Simulation summary

TiNbO4 (Cmmm, #65) by RPBE → near-Fermi-level density of states (DOS, window half-width ≈ 0.2 eV) 0.604 states/eV per atom
Zr4CN3 (R-3m, #166), +1.5% biaxial strain in the (10-10) plane by DFT-PBEsol → near-Fermi-level density of states (DOS, window half-width ≈ 0.2 eV) 0.300 states/eV per atom, strain energy per atom 8.312 meV/atom, mean in-plane stress σ∥ (positive = tensile) 7.400 GPa